formula; case; method; remark; surface stress along the cell's 3.04 Å edge (positive if tensile) [N/m]; surface stress perpendicular to the cell's 3.04 Å edge (positive if tensile) [N/m]; magnitude of the shear surface stress along the cell's 3.04 Å edge [N/m]
isolated slab of 3 cation layers cut parallel to the (100) plane of β-Ga₂O₃ (space group C2/m); indexed on a 12.2 × 3.0 × 5.8 Å cell, bare; r2SCAN+rVV10; not checked against measurements; 2.33; 2.72; 0.00